{"formula": "Cs₂TeAt₆", "sg": "I4/m, tetragonal", "case": "on the lattice of Rb2TeAt6", "xc": "OFR2", "remark": "doubtful", "hole effective mass (harmonic mean over directions) [mₑ]": 1.056}
{"formula": "ScHSSe", "sg": "Cmc2₁, orthorhombic", "case": "+3% biaxial strain in the (010) plane, other dimensions held", "xc": "r2SCAN+rVV10", "remark": "doubtful", "hole effective mass (harmonic mean over directions) [mₑ]": 0.568}
{"formula": "LiMnPO₅", "sg": "P1̄, triclinic", "xc": "DFT-PBEsol", "remark": "doubtful", "hole effective mass (harmonic mean over directions) [mₑ]": 1.783}
{"formula": "Ga₂S₂Te", "sg": "I4₁md, tetragonal", "case": "-0.5% uniaxial strain along [100]", "xc": "DFT-r2SCAN", "remark": "doubtful", "hole effective mass (harmonic mean over directions) [mₑ]": 1.683}
{"formula": "K2ZrTiO6", "sg": "Cm", "case": "+1.6% uniaxial strain along [100], other dimensions held", "xc": "r2SCAN+rVV10", "remark": "doubtful", "hole effective mass (harmonic mean over directions) [mₑ]": 4.553}
{"formula": "Ga₂BN₃", "sg": "Imm2, orthorhombic", "xc": "BLYP", "hole effective mass (harmonic mean over directions) [mₑ]": 0.502}
{"formula": "Ba3Sc2Bi4", "sg": "C2/m", "case": "-1.5% biaxial strain in the (100) plane", "xc": "DFT-r2SCAN", "remark": "doubtful", "hole effective mass (harmonic mean over directions) [mₑ]": 0.877}
{"formula": "Sr2Ca2Sb2Se", "sg": "I4/mmm", "case": "on the lattice of Ba2Ca2Sb2Se", "xc": "DFT-PBEsol", "hole effective mass (harmonic mean over directions) [mₑ]": 0.312}